First-principles data

Crystal & Space group & System & Method & Remark & Result \\
\hline
half-Heusler CoTiSb (110) & #216 & 6.2 Å film & PBE & - & E_surf 1.8 J m-2 \\
tetragonal Ta-Ag compound TaAg (001) & #129 & 12.1 Å film & WC & - & vacuum work function 4.7 eV \\
tetragonal iron selenide (FeSe) & #129 & Sb at the Se position (SbSe), 25% Sb & rev-vdW-DF2 & - & doped-site bond distance d_avg, averaged over the 4 nearest neighbours 2.527 Å \\
tetragonal ordered Sc0.5In0.5N (110) & #123 & 11.4 Å film & PBE & - & IP 3.8 eV \\
trigonal ordered In0.5Al0.5N & #156 & - & PBE & - & unit cell dimension a 3.336 Å; c-axis lattice parameter 5.500 Å; calculated density 5.318 g/cm3; mean nearest-neighbour (NN) spacing 1.967 Å; average distance from Al to its 4 nearest neighbors 1.971 Å \\
monoclinic cadmium mercury chloride (Cd2HgCl6) & #12 & two-dimensional (2D) nanosheet, 2 layers & PBE+D3(BJ) & - & IP 7.7 eV \\
1T-HfS2 & #164 & two-dimensional (2D) nanosheet, 3 layers & rev-vdW-DF2 & - & CBM depth below vacuum 5.4 eV \\
triclinic ordered Rb0.5K0.5AsF6 & #2 & Ge at the As position (GeAs), 1 in 4 & PBE & doubtful: it includes the strain energy of another functional's geometry & ΔE_sub 1.0 eV \\
TiNbSi4 & P21/m & - & WC & - & formation enthalpy -0.6 eV/atom \\
IrPtGeSi & Pmn21 & (100) surface, 5.4 Å film & vdW-DF2 & - & average DOS within approximately ±0.2 eV of the Fermi level 0.432 states/eV per atom \\
trigonal Zn3Mg3Te5Se & #157 & - & revPBE & doubtful: it includes the strain energy of another functional's geometry & energy of mixing ΔE_mix (reference states: MgZnTe2 and MgZnSe2, both in space group P3m1) 22.94 meV per atom \\
monoclinic BiSb3Se2Te4 & #8 & neutral Sb on the Se site (SbSe) (6-fold site), 30-atom cell & PBE+D3(BJ) & - & mean outward relaxation of the nearest neighbours around the defect 0.036 Å; largest atomic shift in the host crystal 0.096 Å \\
rhombohedral CSi3 & #166 & P at the C position (PC), 1 in 8 & rSCAN & - & average DOS within approximately ±0.4 eV of the Fermi level 0.143 states/eV per atom \\
PtS2 & - & sheet & PBEsol & - & IP 6.4 eV \\
trigonal Ga6AsP2Sb3 & #157 & - & LDA & - & mean atomic volume 24 Å³ per atom \\
orthorhombic hafnium zirconium carbide (Hf2ZrC3) & #71 & (001) surface plane, 5.0 Å film & PET-MAD-S 1.6 (machine-learned potential) & - & E_surf 3.9 J m-2 \\